Crystal	Space group	Functional	Width of the hyperbolic frequency range [eV]	Average interband dielectric loss factor ε″ over the 800–2500 nm band
Ga4IrRuSc2	No. 38	r²SCAN	0.00	37
CuO6Pt2Rh	No. 65	r2SCAN+U	0.72	3.5
AgSn6Sr2	No. 38	r²SCAN	0.13	34
Mn6Ga2N	P4/mmm	r²SCAN	0.00	29
Al7Ru5Zr6	No. 193	r²SCAN	0.00	45
BPt6SiSr2	No. 166	r²SCAN	0.00	33
Ni5P2Zr	No. 71	r²SCAN	0.00	35
AuC2Hf4N	No. 166	r²SCAN	0.00	29